| Formula | System | Method | Remark | Enthalpy at 298 K relative to the separated reactants [kJ/mol] |
|---|---|---|---|---|
| pre-reactive complex in the gas-phase reaction of MoCl₅ with Si(NH₂)₄ to give Mo(NH₂)Cl₄ and SiCl(NH₂)₃ | doublet; second reactant: a molecular model of an amino group; surface modeled: silicon nitride | PBE0-D3(BJ)//ωB97X-D3(BJ) | not checked against measurements | -113.7 |
| intermediate of the gas-phase reaction Hf(CH3O)3Cp + HOSiH2OSiH2OH → Hf(OSiH2OSiH2OH)(CH3O)3 + CpH | singlet, whose only reacting bonds are the old H-O and the new Hf-O and the new H-C; path: direct proton transfer from the second OH; second reactant: a molecular model of a pair of neighbouring silanols; surface modeled: silica | PBE0-D3(BJ)//ωB97X-D3(BJ) | not checked against measurements | -60.7 |
| post-reactive complex for HfF₄ + Si₂H₆ → Hf(SiH₃)F₃ + SiH₃F (silylation, gas phase) | singlet spin state | ωB97M-V//ωB97X-D3(BJ) | not checked against measurements | 50.3 |
| the reactant complex of the gas-phase reaction MoO2Br2 + HOSiH2OSiH2OH → MoO2(OSiH2OSiH2OH)Br + HBr | singlet; second reactant: a molecular model of a pair of neighbouring silanols; surface modeled: silica | r2SCAN-D4//ωB97X-D3(BJ) | not checked against measurements | -57.3 |
| initial complex formed between HfI₄ and N₂H₄ in the gas phase before protolytic cleavage to Hf(NH₂NH)I₃ and HI | singlet spin state | r2SCAN-D4//ωB97X-D3(BJ) | not checked against measurements | -106.1 |
| post-reactive complex for MoOF₄ + SiH₄ → MoO(SiH₃)F₃ + HF (silylation, gas phase) | singlet spin state | r2SCAN-D4//ωB97X-D3(BJ) | not checked against measurements | 90.1 |
| initial complex formed between RhCl(CO)₂ and HI in the gas phase before protolytic cleavage to RhI(CO)₂ and HCl | singlet spin state | ωB97M-V//ωB97X-D3(BJ) | not checked against measurements | -76.0 |
| prereaction complex for the ligand exchange PtCl₂(CO)₂(g) + BH₃(g) → PtHCl(CO)₂(g) + BH₂Cl(g) | singlet spin state | PW6B95-D3(BJ)//ωB97X-D3(BJ) | not checked against measurements | -39.9 |